DFT results

Compound	Symmetry	Functional	Atomic volume [Å3/atom]
Na2MoCl4	P4/mcc	r2SCAN+U+rVV10	25.3
hexagonal VWP$_{2}$	P6$_{3}$/mmc	r2SCAN meta-GGA	13.9
cubic Mn$_{3}$CrO$_{6}$	Ia$\bar{3}$	PBE0	10.3
orthorhombic TiOF (titanium(III) oxyfluoride)	Pmmn	r2SCAN meta-GGA	11.5
rhombohedral Pd$_{3}$Te$_{4}$	R$\bar{3}$m	vdW-DF-cx	22.9
cubic LiMgPdH$_{6}$	F$\bar{4}$3m	r2SCAN meta-GGA	7.9
LaMnAl	Imma	r2SCAN meta-GGA	22.3
ScH2(BH4)	Pban	r2SCAN+D4	7.1